binary-encounter-Bethe (BEB) theory on Hartree-Fock orbitals with an ωB97M-V threshold run on gaseous Hf(iPr)(NMe2)3, name: tris(dimethylamido)(isopropyl)hafnium (remark: not checked against measurements) finished: ionization rate constant K_iz for Maxwellian electrons at T_e = 2 eV = 1.2e-15 m³/s, ionization rate constant K_iz for Maxwellian electrons at T_e = 3 eV = 7.9e-15 m³/s, ionization rate constant K_iz for Maxwellian electrons at T_e = 5 eV = 4.8e-14 m³/s, ionization rate constant K_iz for Maxwellian electrons at T_e = 10 eV = 2.4e-13 m³/s
binary-encounter-Bethe (BEB) theory on G0W0 levels//ωB97X-D3(BJ) run on gaseous Ga(OH)2, name: dihydroxogallium (remark: not checked against measurements) finished: ionization rate constant K_iz for Maxwellian electrons at T_e = 2 eV = 1.9e-16 m³/s, ionization rate constant K_iz for Maxwellian electrons at T_e = 3 eV = 1.4e-15 m³/s, ionization rate constant K_iz for Maxwellian electrons at T_e = 5 eV = 9e-15 m³/s, ionization rate constant K_iz for Maxwellian electrons at T_e = 10 eV = 4.7e-14 m³/s
binary-encounter-Bethe (BEB) theory on Hartree-Fock orbitals with an ωB97M-V threshold run on gaseous SiCl3(hmds), name: (bis(trimethylsilyl)amino)trichlorosilane (remark: not checked against measurements) finished: ionization rate constant K_iz for Maxwellian electrons at T_e = 2 eV = 5e-16 m³/s, ionization rate constant K_iz for Maxwellian electrons at T_e = 3 eV = 5e-15 m³/s, ionization rate constant K_iz for Maxwellian electrons at T_e = 5 eV = 3.9e-14 m³/s, ionization rate constant K_iz for Maxwellian electrons at T_e = 10 eV = 2.3e-13 m³/s
binary-encounter-Bethe (BEB) theory on G0W0 levels//ωB97X-D3(BJ) run on gaseous PdO(OH), name: hydroxooxopalladium (remark: not checked against measurements) finished: ionization rate constant K_iz for Maxwellian electrons at T_e = 2 eV = 1.8e-16 m³/s, ionization rate constant K_iz for Maxwellian electrons at T_e = 3 eV = 1.6e-15 m³/s, ionization rate constant K_iz for Maxwellian electrons at T_e = 5 eV = 1.1e-14 m³/s, ionization rate constant K_iz for Maxwellian electrons at T_e = 10 eV = 6e-14 m³/s